DFT results

Q: What does RPBE give for Ru at the Σ5 (210)[001] symmetric tilt grain boundary in fcc Rh (one solute atom per 0.81 nm²) (remark: the same calculation in r2SCAN missed its lab check)?
A: The segregation energy from a substitutional site in bulk Rh (negative if bound) (most stable site) is -0.05 eV.